Computed values

compound; symmetry; functional; result
hexagonal NbRu3; P6_3/mmc; r2SCAN; "ρ_calc 11.32 g/cm3; energy of cohesion 6.47 eV/atom; density of states at the Fermi level 1.391 per eV per atom"
triclinic Ca7Ni12VO32; P1; r²SCAN+U; V/N 11 Å³/atom
cubic Sc4C3; Pm-3m; r²SCAN+rVV10; "ρ_calc 3.57 g/cm3; energy of cohesion 6.16 eV/atom; density of states at the Fermi level 0.533 per eV per atom"
cubic RhSbSe; P2_13; a search for surface states (r²SCAN); "calculated extension of empty surface states into the gap from the conduction band edge 0.22 eV; calculated extent of occupied surface states into the band gap 0.31 eV; calculated combined extension of occupied and unoccupied surface states into the gap 0.53 eV"